Al3Sc in Pm-3m, dissolved Bi, rich limits set by the pure elements or spontaneous vacancies, ignoring other compounds; PBEsol on r2SCAN geometries (remark: the same calculation in r2SCAN missed its lab check); Q (V_Al mechanism, equilibrium, Al-rich, from the most stable site): 2.16 eV; Sc-rich equilibrium activation enthalpy of diffusion via V_Al, with its most stable site as the zero of energy: 1.53 eV